Computed values

Crystal & Space group & System & Functional & Theoretical smallest direct gap [eV] \\
\hline
WAs$_2$O$_7$ & P2$_1$/c, no. 14 & (010) in-plane biaxial strain of +2.4% & HSE06@PBE & 4.266 \\